Simulation summary

1. a Si dangling bond (backed by two Si and one O) near the interface of HfO2/SiO2 on Si(001), 0.6 Å into the Si from interface 1, the upper (001) face of Si against SiO2, total charge 0, reaction: Si• + H2O → Si-OH + H: r2SCAN + transition-state theory with a kT/h prefactor (remark: one path at one site in one model; the released atom ends up bonded, not free; an end point may not be fully relaxed; not checked against measurements) log10(k_forward [s⁻¹]), ZPE included, at 125 °C -9.8, log10(k_forward [s⁻¹]), ZPE included, at 400 °C -0.3, base-10 logarithm of the reverse rate constant (s⁻¹) including zero-point energy at 125 °C 5.2, base-10 logarithm of the reverse rate constant (s⁻¹) including zero-point energy at 400 °C 8.6
2. regular indium-oxygen bond near the interface of amorphous SiO2 on amorphous InGaZnO4, 1.8 Å into the amorphous InGaZnO4 from interface 1, total charge 0, reaction: In-O + H2 → In-H + H-O: r2SCAN+rVV10 + transition-state theory with a kT/h prefactor (remark: one path at one site in one model; not checked against measurements) log10(k_forward [s⁻¹]), ZPE included, at 125 °C 10.4, log10(k_forward [s⁻¹]), ZPE included, at 400 °C 11.7
3. regular indium-oxygen bond near the interface of amorphous Al2O3 on amorphous InGaZn4O7, 2.0 Å into the amorphous InGaZn4O7 from interface 2, total charge 0, reaction: In-O + H2O → In-OH + H-O: HSE06 + transition-state theory with a kT/h prefactor (remark: one path at one site in one model; more than one step, with one saddle converged; not checked against measurements) log10(k_forward [s⁻¹]), ZPE included, at 125 °C 6.2, log10(k_forward [s⁻¹]), ZPE included, at 400 °C 9.2, base-10 logarithm of the reverse rate constant (s⁻¹) including zero-point energy at 125 °C 6.6, base-10 logarithm of the reverse rate constant (s⁻¹) including zero-point energy at 400 °C 9.4
4. O_3≡Si• defect near the SiO2/Si(001) interface (model 2), 2.6 Å into the amorphous SiO2 from interface 1, total charge 0, reaction: Si-H + HCl → Si-Cl + H2: RPBE + transition-state theory with a kT/h prefactor (remark: one path at one site in one model; not checked against measurements) log10(k_forward [s⁻¹]), ZPE included, at 125 °C -13.1, log10(k_forward [s⁻¹]), ZPE included, at 400 °C -2.3, base-10 logarithm of the reverse rate constant (s⁻¹) including zero-point energy at 125 °C -15.9, base-10 logarithm of the reverse rate constant (s⁻¹) including zero-point energy at 400 °C -3.9
5. Si dangling-bond defect of the N_2O≡Si type near the interface of Si2N2O on Si(001), 3.5 Å into the amorphous Si2N2O from interface 1, total charge 0, reaction: Si-H + H2O → Si-OH + H2: r2SCAN+rVV10 + transition-state theory with a kT/h prefactor (remark: one path at one site in one model; not checked against measurements) log10(k_forward [s⁻¹]), ZPE included, at 125 °C -5.7, log10(k_forward [s⁻¹]), ZPE included, at 400 °C 2.1, base-10 logarithm of the reverse rate constant (s⁻¹) including zero-point energy at 125 °C -8.6, base-10 logarithm of the reverse rate constant (s⁻¹) including zero-point energy at 400 °C 0.4
6. an O vacancy near the interface of SiO2 on the polar faces of 4H-SiC, 3.5 Å into the amorphous SiO2 from interface 1, the Si face, (0001), of 4H-SiC against SiO2, total charge 0, reaction: Si-Si + H2 → Si-H + H-Si: HSE06 + transition-state theory with a kT/h prefactor (remark: one path at one site in one model; not checked against measurements) log10(k_forward [s⁻¹]), ZPE included, at 125 °C -11.7, log10(k_forward [s⁻¹]), ZPE included, at 400 °C -1.4, base-10 logarithm of the reverse rate constant (s⁻¹) including zero-point energy at 125 °C -24.3, base-10 logarithm of the reverse rate constant (s⁻¹) including zero-point energy at 400 °C -8.9
7. regular O site near the interface between amorphous In2O3 and amorphous HfO2 on top of it, 2.4 Å into the amorphous In2O3 from interface 1, total charge +1, reaction: O-H → H on another O, sought towards the channel's middle: HISS + transition-state theory with a kT/h prefactor (remark: one path at one site in one model; not checked against measurements) log10(k_forward [s⁻¹]), ZPE included, at 125 °C 9.5, log10(k_forward [s⁻¹]), ZPE included, at 400 °C 11.1, base-10 logarithm of the reverse rate constant (s⁻¹) including zero-point energy at 125 °C -7.2, base-10 logarithm of the reverse rate constant (s⁻¹) including zero-point energy at 400 °C 1.3
8. regular indium-oxygen bond near the interface of amorphous HfO2 on amorphous InGaZn4O7, 0.7 Å into the amorphous InGaZn4O7 from interface 2, total charge 0, reaction: among the atoms of In-O + H2O, a step that breaks Zn-O, O-Hf, Hf-O, Hf-O and O-H and forms In-O, Zn-O, Hf-O and O-H: r2SCAN + transition-state theory with a kT/h prefactor (remark: one path at one site in one model; a more direct path may be much lower; not checked against measurements) log10(k_forward [s⁻¹]), ZPE included, at 125 °C 7.6, log10(k_forward [s⁻¹]), ZPE included, at 400 °C 10.0, base-10 logarithm of the reverse rate constant (s⁻¹) including zero-point energy at 125 °C 7.6, base-10 logarithm of the reverse rate constant (s⁻¹) including zero-point energy at 400 °C 10.0
9. normal Al-O bond near the interface of amorphous Al2O3 on bixbyite In2O3(001), 2.8 Å into the amorphous Al2O3 from interface 1, total charge 0, reaction: Al-O + H2 → Al-H + H-O: HSE06 + transition-state theory with a kT/h prefactor (remark: one path at one site in one model; the bonds that change differ from those named; not checked against measurements) log10(k_forward [s⁻¹]), ZPE included, at 125 °C 2.9, log10(k_forward [s⁻¹]), ZPE included, at 400 °C 7.2, base-10 logarithm of the reverse rate constant (s⁻¹) including zero-point energy at 125 °C 5.8, base-10 logarithm of the reverse rate constant (s⁻¹) including zero-point energy at 400 °C 9.0
10. a regular Si-N bond near the interface of Si3N4 on the polar faces of GaN, 1.1 Å into the amorphous Si3N4 from interface 2, the N face, (000-1), of GaN against Si3N4, total charge 0, reaction: Si-N + HF → Si-F + H-N: r2SCAN+rVV10 + transition-state theory with a kT/h prefactor (remark: one path at one site in one model; the bonds that change differ from those named; may include a change elsewhere in the stack; not checked against measurements) log10(k_forward [s⁻¹]), ZPE included, at 125 °C -24.5, log10(k_forward [s⁻¹]), ZPE included, at 400 °C -9.0, base-10 logarithm of the reverse rate constant (s⁻¹) including zero-point energy at 125 °C -27.4, base-10 logarithm of the reverse rate constant (s⁻¹) including zero-point energy at 400 °C -10.7
11. a regular Al-O bond near the interface of amorphous Al2O3 on amorphous In3GaZn2O8, 0.1 Å into the amorphous In3GaZn2O8 from interface 1, total charge 0, reaction: Al-O + H2 → Al-H + H-O: HISS + transition-state theory with a kT/h prefactor (remark: one path at one site in one model; not checked against measurements) log10(k_forward [s⁻¹]), ZPE included, at 125 °C -17.6, log10(k_forward [s⁻¹]), ZPE included, at 400 °C -4.9, base-10 logarithm of the reverse rate constant (s⁻¹) including zero-point energy at 125 °C 0.7, base-10 logarithm of the reverse rate constant (s⁻¹) including zero-point energy at 400 °C 5.9
12. DB_N (back bonds to two Ga and one Al) near the interface of Al2O3 with (0001)-oriented Al0.25Ga0.75N, 1.1 Å into the Al0.25Ga0.75N from interface 2, the N face, (000-1), of Al0.25Ga0.75N against Al2O3, total charge 0, reaction: N-H + H′2 → N-H′ + HH′: r2SCAN + transition-state theory with a kT/h prefactor (remark: one path at one site in one model; not checked against measurements) log10(k_forward [s⁻¹]), ZPE included, at 125 °C -18.6, log10(k_forward [s⁻¹]), ZPE included, at 400 °C -5.5, base-10 logarithm of the reverse rate constant (s⁻¹) including zero-point energy at 125 °C -18.6, base-10 logarithm of the reverse rate constant (s⁻¹) including zero-point energy at 400 °C -5.5
13. an O vacancy near the interface of amorphous HfO2 on amorphous Al2O3, 5.0 Å into the amorphous Al2O3 from interface 1, total charge +1, reaction: H in the O vacancy → the vacancy + H on a nearby anion: HISS + transition-state theory with a kT/h prefactor (remark: one path at one site in one model; not checked against measurements) log10(k_forward [s⁻¹]), ZPE included, at 125 °C -26.8, log10(k_forward [s⁻¹]), ZPE included, at 400 °C -10.4
14. nitrogen vacancy near the interface between hexagonal BN and monolayer WSe2, 1.9 Å into the h-BN from interface 1, total charge +2, reaction: H in the N vacancy → the vacancy + H on a nearby anion: HSE06+D3(BJ) + transition-state theory with a kT/h prefactor (remark: one path at one site in one model; not checked against measurements) log10(k_forward [s⁻¹]), ZPE included, at 125 °C -7.8, log10(k_forward [s⁻¹]), ZPE included, at 400 °C 0.9, base-10 logarithm of the reverse rate constant (s⁻¹) including zero-point energy at 125 °C -4.1, base-10 logarithm of the reverse rate constant (s⁻¹) including zero-point energy at 400 °C 3.1
15. a Si dangling bond (backed by three Si) near the interface of HfO2 on Si(001), 0.6 Å into the Si from interface 1, the upper (001) face of Si against HfO2, total charge 0, reaction: Si• + H2O → Si-OH + H: RPBE + transition-state theory with a kT/h prefactor (remark: one path at one site in one model; the released atom ends up bonded, not free; an end point may not be fully relaxed; more than one step, with one saddle converged; not checked against measurements) log10(k_forward [s⁻¹]), ZPE included, at 125 °C -0.9, log10(k_forward [s⁻¹]), ZPE included, at 400 °C 5.0, base-10 logarithm of the reverse rate constant (s⁻¹) including zero-point energy at 125 °C -1.7, base-10 logarithm of the reverse rate constant (s⁻¹) including zero-point energy at 400 °C 4.5
16. oxygen vacancy close to the interface between amorphous Al2O3 and (-201) β-Ga2O3, 3.3 Å into the β-Ga2O3 from interface 1, total charge +1, reaction: H in the O vacancy → the vacancy + H on a nearby anion: HSE06 + transition-state theory with a kT/h prefactor (remark: one path at one site in one model; not checked against measurements) log10(k_forward [s⁻¹]), ZPE included, at 125 °C -17.1, log10(k_forward [s⁻¹]), ZPE included, at 400 °C -4.6